DFT results

* tetragonal Ir₄MnNb₅ (space group P4/mmm, no. 123): DFT-PBEsol density of states N(E) averaged over approximately E_F ± 0.2 eV 0.789 states/eV per atom
* rhombohedral Ag₃As₂Na₃ (space group R3̄m, no. 166): Hartree-Fock theoretical minimum direct band gap 6.005 eV
* CB4Cl6O (space group R3m), at 1.5 GPa: DD-r2SCANH theoretical minimum direct band gap 7.168 eV
* orthorhombic Pd₄V₅W₃ (space group Imm2, no. 44): DFT-r2SCAN energy measured from that of the I4mm ordering with an unlike-pair fraction of 50% -86.81 meV atom⁻¹
* rhombohedral AlB₂Ga₂P₅ (space group R3m, no. 160), ordered R3m structure with 29% unlike-atom pairs: DFT-PBEsol E_f -0.20 eV/atom
* rhombohedral AlNi (space group R3̄m, no. 166): DFT-HSE06 density of states N(E) averaged over approximately E_F ± 0.2 eV 0.249 states/eV per atom, average electron speed at the Fermi level 9.794 10⁵ m/s
* TiW2Mo4Al (space group R3m), +2% uniaxial strain along [0001], other dimensions held: DFT-PBEsol density of states N(E) averaged over approximately E_F ± 0.4 eV 0.851 states/eV per atom, E(ε) − E(0) 6.453 meV atom⁻¹, uniaxial tensile stress (negative in compression) 6.977 GPa
* monoclinic BaO₈P₂Si (space group C2/m, no. 12), -1.6% (001) biaxial strain: DFT-HSE06 atomic volume 12.3 Å³/atom
* orthorhombic Mo₄Ni (space group Fmmm, no. 69): SevenNet-0 (machine-learned potential) (remark: without LO-TO splitting) ω_max(Γ) 223 cm⁻¹
* CdNi5 (space group Cmmm): DFT-PBEsol modulus of rigidity (Hill average) 75.54 GPa, VRH Young's modulus 200.0 GPa, Poisson's ratio (Hill) 0.324, v_L (polycrystal) 5.484 km s⁻¹, transverse wave speed c_T in a polycrystalline solid 2.801 km s⁻¹, θ_D^el 411.9 K
* rhombohedral Al₃GaHf₂ (space group R3̄m, no. 166): r2SCAN+SOC atomic volume 16.9 Å³/atom
* HfZr5C6 (space group C2/m), +2.25% biaxial strain in the (100) plane: DFT-r2SCAN lattice parameter a 17.13 angstrom, b lattice parameter 3.399 angstrom, unit-cell parameter c 5.885 angstrom, density 7.293 g/cm³, mean NN distance 2.368 angstrom, shortest center-to-vertex distance in the C coordination polyhedron 2.359 angstrom